Calculated properties

Al₂V₂O₇ [C2/c, monoclinic], neutral O vacancy (site 2 of 4), 44-atom host supercell by r2SCAN50 -> theoretical widest gap in the density of states around E_F 5.532 eV, theoretical ε(lowest unoccupied) − ε(highest occupied) 5.532 eV, net spin magnetisation per cell 10 Bohr magnetons, largest atomic spin magnetic moment 1.533 Bohr magnetons
Mg₅LaAg₄ (101) surface [P4/mmm, tetragonal], 9.7 Å thick by r2SCAN+D3(BJ)+SOC (remark: doubtful: it includes the strain energy of another functional's geometry) -> surface energy per unit area 1.2 J/m2
purple plague (AuAl₂) [Fm-3m, cubic], Hf on the Au site, 1-in-16 replacement by DFT-HSE06 (remark: doubtful) -> substitution energy 2.9 eV
alpha-germanium telluride, Cr on the Ge site, doped with 12.5% chromium by DFT-PBEsol -> net spin magnetisation per cell 4 Bohr magnetons, largest atomic spin magnetic moment 3.650 Bohr magnetons